When the etch step (*Si)2(*SiH)SiH + Br(g) → (*Si)2(*SiH)Si• + HBr(g) (Br• taking H) on (2×1) Si(100) with one hydrogen atom chemisorbed on each atom of the surface dimers (periodic slab with a lateral area of 1.18 nm²) is calculated with r2SCAN+rVV10 (remark: the saddle may be that of another motion), the Br-H distance at the transition state (a bond that the reaction forms) is 1.54 Å and the Si-H distance at the transition state (a bond that the reaction breaks) is 1.93 Å.